DFT results

With LAK on r²SCAN geometries, we obtain for an O atom (bonded to 1 In and 2 Ga; 2.73 Å from the defect) at an O vacancy (charge +2; the missing O was bonded to 2 In and 2 Ga; nearest metals Ga at 2.3 Å, Ga at 2.3 Å, In at 2.4 Å, In at 2.4 Å and In at 3.6 Å) in a-InGaO (In:Ga = 2:1) (remark: such values missed their lab check; a learned potential made the glass) a ¹⁷O NMR quadrupolar coupling parameter C_Q of 4.11 MHz. Calculations on an O atom (bonded to 2 Ga and 1 Zn; 2.85 Å from the defect) at an O vacancy holding one H (charge +1; as H on metal; the missing O was bonded to 3 Ga; nearest metals Ga at 1.8 Å, Ga at 1.9 Å, Ga at 2.8 Å, Ga at 3.5 Å and Ga at 3.7 Å) in amorphous Ga-Zn oxide (Ga:Zn = 2:1) with LAK on r²SCAN geometries (remark: such values missed their lab check; a learned potential made the glass; includes a lasting rearrangement of the glass) yield a ¹⁷O NMR quadrupolar coupling parameter C_Q of 5.49 MHz. With LAK on r²SCAN geometries, we obtain for an O atom (bonded to 1 In and 2 Ga; 3.21 Å from the defect) at an O vacancy with one H 2.6 Å away (charge -1; as H on metal; the missing O was bonded to 3 In; the metals nearest to the vacant site are In at 1.5 Å, In at 2.0 Å, In at 2.3 Å, Ga at 3.1 Å and Zn at 3.2 Å) in In-Ga-Zn oxide (amorphous, 2:3:1 metal atomic ratio) (remark: such values missed their lab check; a learned potential made the glass; metals trap two of the electrons, and in HSE06 such forms are almost never as stable as charge +1) a ¹⁷O NMR quadrupolar coupling parameter C_Q of 5.56 MHz. Calculations on an O atom (bonded to 3 In and 1 Ga; 2.60 Å from the defect) at an O vacancy holding one H (charge -1; as H on metal; the missing O was bonded to 3 In; nearest metals In at 2.1 Å, In at 2.6 Å, In at 2.6 Å, Ga at 2.6 Å and Ga at 3.1 Å) in amorphous In-Ga-Zn oxide (In:Ga:Zn = 2:1:3) with HSE06 on r²SCAN geometries (remark: such values missed their lab check; a learned potential made the glass; the structure isn't a minimum in HSE06; it may ionize in a larger cell; metals trap two of the electrons, and in HSE06 such forms are almost never as stable as charge +1) yield a ¹⁷O NMR quadrupolar coupling parameter C_Q of 2.63 MHz. Calculations on an O atom (bonded to 3 In; 3.90 Å from the defect) at interstitial H (charge +1; as a hydroxyl; nearest metals Ga at 2.4 Å, Ga at 2.5 Å, In at 2.6 Å, Ga at 2.9 Å and In at 3.3 Å) in amorphous In-Ga oxide (In:Ga = 1:2) with HSE06 on r²SCAN geometries (remark: such values missed their lab check; a learned potential made the glass; includes a lasting rearrangement of the glass) yield a ¹⁷O NMR quadrupolar coupling parameter C_Q of 5.86 MHz. Calculations on an O atom (bonded to 2 In and 2 Zn at 2.00 to 2.25 Å) in a-InZnO (In:Zn = 2:1) (defect-free, melt-quenched sample 5) with HSE06 on r²SCAN geometries (remark: such values missed their lab check; a learned potential made the glass) yield a ¹⁷O NMR quadrupolar coupling parameter C_Q of 1.91 MHz. Calculations on an O atom (bonded to 2 Ga and 1 Zn at 1.84 to 1.97 Å) in amorphous Ga-Zn oxide (Ga:Zn = 1:1) (defect-free, quenched sample 7) with r²SCAN (remark: such values missed their lab check; a learned potential made the glass) yield a ¹⁷O NMR quadrupolar coupling parameter C_Q of 4.54 MHz and an EFG tensor asymmetry of 0.57. With r²SCAN, we obtain for an O atom (bonded to 3 In; 3.49 Å from the defect) at interstitial H (charge -1; as a hydroxyl; nearest metals Ga at 2.4 Å, Ga at 2.5 Å, In at 2.6 Å, In at 2.9 Å and Ga at 3.3 Å) in In-Ga-Zn oxide (amorphous, 3:2:1 metal atomic ratio) (remark: such values missed their lab check; a learned potential made the glass; metals trap two of the electrons, and in HSE06 such forms are almost never as stable as charge +1) a ¹⁷O NMR quadrupolar coupling parameter C_Q of 5.95 MHz and an EFG tensor asymmetry of 0.18. Calculations on an O atom (bonded to 3 In and 1 Ga; 2.98 Å from the defect) at interstitial H (charge -1; as H on metal; nearest metals Ga at 1.7 Å, In at 1.8 Å, Ga at 2.7 Å, In at 3.1 Å and Ga at 3.3 Å) in a-InGaO (In:Ga = 1:1) with HSE06 on r²SCAN geometries (remark: such values missed their lab check; a learned potential made the glass; usually not the lowest form at this charge; includes a lasting rearrangement of the glass) yield a ¹⁷O NMR quadrupolar coupling parameter C_Q of 2.02 MHz. With r²SCAN, we obtain for an O atom (bonded to 2 In and 2 Zn; 2.57 Å from the defect) at interstitial H (charge -1; as H on metal; nearest metals Zn at 1.9 Å, In at 1.9 Å, Zn at 2.2 Å, Zn at 2.5 Å and Zn at 3.2 Å) in In-Ga-Zn oxide (amorphous, 1:1:4 metal atomic ratio) (remark: such values missed their lab check; a learned potential made the glass; usually not the lowest form at this charge; includes a lasting rearrangement of the glass; the sign means little, as η is near 1) a ¹⁷O NMR quadrupolar coupling parameter C_Q of 1.80 MHz and an EFG tensor asymmetry of 0.90. With r²SCAN, we obtain for an O atom (bonded to 3 Ga at 1.83 to 2.06 Å) in a-GaZnO (Ga:Zn = 5:1) (defect-free, melt-quenched sample 7) (remark: such values missed their lab check; a learned potential made the glass) a ¹⁷O NMR quadrupolar coupling parameter C_Q of 4.91 MHz and an EFG tensor asymmetry of 0.64. Calculations on an O atom (bonded to 1 In, 1 Ga and 1 Zn; to 2 In, 1 Ga and 1 Zn without the defect; 2.63 Å from the defect) at an O vacancy with one H 3.1 Å away (charge -1; as H on metal; the missing O was bonded to 1 In, 1 Ga and 2 Zn; the metals nearest to the vacant site are In at 1.7 Å, In at 2.1 Å, Zn at 2.2 Å, Ga at 2.7 Å and Zn at 3.2 Å) in In-Ga-Zn oxide (amorphous, 1:1:2 metal atomic ratio) with r²SCAN (remark: such values missed their lab check; a learned potential made the glass; metals trap two of the electrons, and in HSE06 such forms are almost never as stable as charge +1; includes a lasting rearrangement of the glass; the sign means little, as η is near 1) yield a ¹⁷O NMR quadrupolar coupling parameter C_Q of 3.44 MHz and an EFG tensor asymmetry of 0.91. With HSE06 on r²SCAN geometries, we obtain for an O atom (bonded to 4 In at 2.07 to 2.41 Å) in a-InZnO (In:Zn = 5:1) (defect-free, melt-quenched sample 5) (remark: such values missed their lab check; a learned potential made the glass; the sign means little, as η is near 1) a ¹⁷O NMR quadrupolar coupling parameter C_Q of 2.85 MHz. Calculations on an O atom (bonded to 2 In and 1 Zn; 2.57 Å from the defect) at interstitial H (charge -1; as a hydroxyl; nearest metals Zn at 2.3 Å, Ga at 2.6 Å, In at 2.7 Å, In at 2.7 Å and In at 2.8 Å) in In-Ga-Zn oxide (amorphous, 1:2:1 metal atomic ratio) with r²SCAN (remark: such values missed their lab check; a learned potential made the glass; metals trap two of the electrons, and in HSE06 such forms are almost never as stable as charge +1; includes a lasting rearrangement of the glass) yield a ¹⁷O NMR quadrupolar coupling parameter C_Q of 5.09 MHz and an EFG tensor asymmetry of 0.43. Calculations on an O atom (bonded to 3 In and 1 Ga; 2.74 Å from the defect) at interstitial H (charge -1; as a hydroxyl; nearest metals In at 2.4 Å, In at 2.7 Å, In at 2.7 Å, In at 3.0 Å and Ga at 3.2 Å) in In-Ga-Zn oxide (amorphous, 3:1:1 metal atomic ratio) with r²SCAN (remark: such values missed their lab check; a learned potential made the glass; the structure isn't a minimum in HSE06; it may ionize in a larger cell; metals trap two of the electrons, and in HSE06 such forms are almost never as stable as charge +1) yield a ¹⁷O NMR quadrupolar coupling parameter C_Q of -2.16 MHz and an EFG tensor asymmetry of 0.61. With HSE06 on r²SCAN geometries, we obtain for an O atom (bonded to 3 In at 2.00 to 2.10 Å) in amorphous In₂O₃ (defect-free, melt-quenched sample 7) (remark: such values missed their lab check; a learned potential made the glass) a ¹⁷O NMR quadrupolar coupling parameter C_Q of 5.55 MHz. Calculations on an O atom (bonded to 2 In and 2 Ga at 1.90 to 2.46 Å) in In-Ga-Zn oxide (amorphous, 1:4:1 metal atomic ratio) (defect-free, melt-quenched sample 5) with r²SCAN (remark: such values missed their lab check; a learned potential made the glass) yield a ¹⁷O NMR quadrupolar coupling parameter C_Q of 2.19 MHz and an EFG tensor asymmetry of 0.65. Calculations on an O atom (bonded to 4 Zn; 2.57 Å from the defect) at interstitial H (charge -1; as H on metal; nearest metals Zn at 1.6 Å, Zn at 1.7 Å, Zn at 2.9 Å, Zn at 3.2 Å and Zn at 3.2 Å) in amorphous In-Zn oxide (In:Zn = 1:5) with r²SCAN (remark: such values missed their lab check; a learned potential made the glass; usually not the lowest form at this charge; includes a lasting rearrangement of the glass) yield a ¹⁷O NMR quadrupolar coupling parameter C_Q of 2.21 MHz and an EFG tensor asymmetry of 0.33. With HSE06 on r²SCAN geometries, we obtain for an O atom (bonded to 3 Ga; 2.91 Å from the defect) at an O vacancy holding one H (charge +1; as H on metal; the missing O was bonded to 3 Ga; nearest metals Ga at 2.0 Å, Ga at 2.0 Å, Ga at 2.2 Å, Ga at 3.1 Å and Ga at 3.3 Å) in amorphous Ga₂O₃ (remark: such values missed their lab check; a learned potential made the glass) a ¹⁷O NMR quadrupolar coupling parameter C_Q of 4.66 MHz. Calculations on an O atom (bonded to 1 In and 3 Zn; 3.79 Å from the defect) at interstitial H (charge -1; as a hydroxyl; nearest metals Zn at 2.4 Å, In at 2.5 Å, Zn at 2.7 Å, In at 2.8 Å and In at 3.0 Å) in In-Ga-Zn oxide (amorphous, 4:1:1 metal atomic ratio) with HSE06 on r²SCAN geometries (remark: such values missed their lab check; a learned potential made the glass; it may ionize in a larger cell; metals trap two of the electrons, and in HSE06 such forms are almost never as stable as charge +1) yield a ¹⁷O NMR quadrupolar coupling parameter C_Q of 3.31 MHz. Calculations on an O atom (bonded to 1 In and 2 Zn; to 2 In and 2 Zn without the defect; 2.84 Å from the defect) at an O vacancy with one H 3.4 Å away (charge -1; as H on metal; the missing O was bonded to 3 In and 1 Zn; the metals nearest to the vacant site are Zn at 1.6 Å, In at 1.9 Å, In at 1.9 Å, In at 2.8 Å and In at 3.4 Å) in a-InZnO (In:Zn = 1:1) with HSE06 on r²SCAN geometries (remark: such values missed their lab check; a learned potential made the glass; it may ionize in a larger cell; metals trap two of the electrons, and in HSE06 such forms are almost never as stable as charge +1) yield a ¹⁷O NMR quadrupolar coupling parameter C_Q of 5.50 MHz. Calculations on an O atom (bonded to 2 In and 2 Ga at 1.94 to 2.34 Å) in a-InGaO (In:Ga = 3:1) (defect-free, melt-quenched sample 7) with r²SCAN (remark: such values missed their lab check; a learned potential made the glass) yield a ¹⁷O NMR quadrupolar coupling parameter C_Q of 2.22 MHz and an EFG tensor asymmetry of 0.47. With HSE06 on r²SCAN geometries, we obtain for an O atom (bonded to 2 In and 2 Zn at 1.99 to 2.19 Å) in In-Ga-Zn oxide (amorphous, 5:1:3 metal atomic ratio) (defect-free, melt-quenched sample 6) (remark: such values missed their lab check; a learned potential made the glass) a ¹⁷O NMR quadrupolar coupling parameter C_Q of 3.56 MHz. Calculations on an O atom (bonded to 2 In and 2 Zn; 3.95 Å from the defect) at interstitial H (charge -1; as H on metal; nearest metals Zn at 1.8 Å, In at 1.9 Å, In at 2.3 Å, Zn at 2.8 Å and Zn at 3.2 Å) in amorphous In-Zn oxide (In:Zn = 1:2) with r²SCAN (remark: such values missed their lab check; a learned potential made the glass; usually not the lowest form at this charge; includes a lasting rearrangement of the glass; the sign means little, as η is near 1) yield a ¹⁷O NMR quadrupolar coupling parameter C_Q of 1.92 MHz and an EFG tensor asymmetry of 0.92. Calculations on an O atom (bonded to 2 Ga and 1 Zn; 2.68 Å from the defect) at an O vacancy holding one H (charge +1; as H on metal; the missing O was bonded to 1 Ga and 3 Zn; nearest metals Zn at 1.6 Å, Ga at 2.3 Å, Zn at 2.5 Å, Ga at 3.0 Å and Zn at 3.2 Å) in amorphous In-Ga-Zn oxide (In:Ga:Zn = 1:3:6) with r²SCAN (remark: such values missed their lab check; a learned potential made the glass) yield a ¹⁷O NMR quadrupolar coupling parameter C_Q of 3.68 MHz and an EFG tensor asymmetry of 0.83. Calculations on an O atom (bonded to 3 In and 1 Zn; 3.17 Å from the defect) at an O vacancy (charge +2; the missing O was bonded to 2 In and 1 Zn; nearest metals Zn at 1.9 Å, In at 2.2 Å, In at 2.3 Å, In at 3.2 Å and In at 3.5 Å) in In-Ga-Zn oxide (amorphous, 10:1:1 metal atomic ratio) with LAK on r²SCAN geometries (remark: such values missed their lab check; a learned potential made the glass) yield a ¹⁷O NMR quadrupolar coupling parameter C_Q of -3.52 MHz. Calculations on an O atom (bonded to 1 Ga and 3 Zn at 1.91 to 2.21 Å) in a-GaZnO (Ga:Zn = 1:2) (defect-free, melt-quenched sample 5) with HSE06 on r²SCAN geometries (remark: such values missed their lab check; a learned potential made the glass) yield a ¹⁷O NMR quadrupolar coupling parameter C_Q of 3.52 MHz. Calculations on an O atom (bonded to 3 Ga; 3.80 Å from the defect) at an O vacancy (charge 0; the missing O was bonded to 1 In and 2 Ga; nearest metals Ga at 1.6 Å, Ga at 2.1 Å, In at 2.2 Å, Ga at 3.0 Å and Ga at 3.3 Å) in a-InGaO (In:Ga = 1:5) with LAK on r²SCAN geometries (remark: such values missed their lab check; a learned potential made the glass) yield a ¹⁷O NMR quadrupolar coupling parameter C_Q of 4.48 MHz. With HSE06 on r²SCAN geometries, we obtain for an O atom (bonded to 1 Ga and 2 Zn at 1.81 to 1.93 Å) in amorphous Ga-Zn oxide (Ga:Zn = 1:5) (defect-free, quenched sample 7) (remark: such values missed their lab check; a learned potential made the glass) a ¹⁷O NMR quadrupolar coupling parameter C_Q of 4.00 MHz. With HSE06 on r²SCAN geometries, we obtain for an O atom (bonded to 1 In, 1 Ga and 2 Zn; 2.85 Å from the defect) at an O vacancy holding one H (charge +1; as H on metal; the missing O was bonded to 3 In and 1 Zn; nearest metals In at 2.0 Å, Zn at 2.0 Å, In at 2.3 Å, In at 2.4 Å and Ga at 3.2 Å) in In-Ga-Zn oxide (amorphous, 2:1:1 metal atomic ratio) (remark: such values missed their lab check; a learned potential made the glass) a ¹⁷O NMR quadrupolar coupling parameter C_Q of 3.58 MHz. Calculations on an O atom (bonded to 1 In and 3 Zn; 3.41 Å from the defect) at interstitial H (charge -1; as H on metal; nearest metals Zn at 1.6 Å, Zn at 1.7 Å, In at 3.0 Å, Zn at 3.0 Å and In at 3.1 Å) in a-InZnO (In:Zn = 1:3) with r²SCAN (remark: such values missed their lab check; a learned potential made the glass; the structure isn't a minimum in HSE06; usually not the lowest form at this charge) yield a ¹⁷O NMR quadrupolar coupling parameter C_Q of 2.05 MHz and an EFG tensor asymmetry of 0.78.